Calculated properties

## C (Fd-3m), N on C's site, in its lowest form at each charge
DFT-r2SCAN results
relaxation volume of the defect with charge -1, electron chemical potential at the VBM: 2.4 Å^3
relaxation volume for q = -1, E<sub>F</sub> at the CBM: 1.6 Å^3
rate of change of the formation energy with equibiaxial tensile strain in (001), charge -1, Fermi level at the top of the valence band: -122 meV/%
dE_f/dε for uniaxial stress ∥ [110] (ε > 0 in tension, q = -1, E<sub>F</sub> = E<sub>VBM</sub>, min. over orientations): -175 meV/%
upper limit over orientations of the formation energy vs. tensile strain slope, uniaxial stress along [110], charge -1, Fermi energy at the valence band edge: 54 meV/%

## TiN (Fm-3m, #225), free-standing [111] NW (diameter 0.79 nm), 38 atoms/cell, cell formula Ti<sub>19</sub>N<sub>19</sub>
DFT-r2SCAN results
fraction of bulk bonds broken in the ideal cut (bond cutoff 2.54 Å): 26 %
undercoordinated atom fraction (as cut, before relaxation): 63 %